Simulation summary

Compound  Symmetry  System  Theory  Result
PbGa2O4  Ama2  temperature: 200  r²SCAN  4ph scattering rate Γ_4ph normalised by the total rate for heat-carrying modes at 200 K (BTE with r2SCAN force constants) 29 %; phonon mean free path at 50% cumulative lattice thermal conductivity at 200 K (BTE, r2SCAN) 6.0 nm
BaAu2Tl3  P6/mmm, No. 191  -  a learned potential, which relaxed it where DFT didn't  MLIP-relaxed volume 26.12 Å^3/atom; MLIP formation energy of the MLIP-relaxed structure -0.235 eV atom⁻¹; MLIP hull distance at the MLIP-optimized geometry 110 meV atom⁻¹
SnGe  P63mc  -  HSE06+D3  magnetic moment per atom 0.00 Bohr magnetons per atom
KBa3F6  R-3m, No. 166  -  r²SCAN  energy width ΔE of the transparent range above the lowest plasmon resonance 7.78 eV; bandwidth of hyperbolic dispersion 1.11 eV; C* 18; lightness index L* 38; redness (a*) -6; color coordinate b* -17